Computed values

A neutral Sr vacancy (V_Sr) in orthorhombic O7 Sn2 Sr3 (space group Cmcm) (site 8g at 0.19 0.24 0.25, Sr-rich) was studied in r²SCAN, where its formation enthalpy equals 9.5 eV. Within HSE, the F-vacancy pair (F_O–V_Sc) in cubic scandium oxide (space group Ia-3) is found to have a complex binding energy (energy released on pairing) for F_O^{+1} + V_Sc^{-3} ⇌ (F_O–V_Sc)^{-2} of 1.37 eV. Within r²SCAN+rVV10 with HSE06 band edges, Li at the Zn position (Li_Zn) in cubic Mg3 Se4 Zn1 (space group P-43m) (remark: further charges may be stable) is found to have a spectral width of the emission at room temperature (e⁻ capture, initial q = 0) of 0.48 eV. Within HSE, a Ga vacancy (V_Ga) in orthorhombic Ba1 Ca1 Ga4 O8 (space group Imm2) is found to have a trap level E_t − E_v (-1/-3) of 3.13 eV and a trap depth E_c − E_t (-1/-3) of 1.79 eV.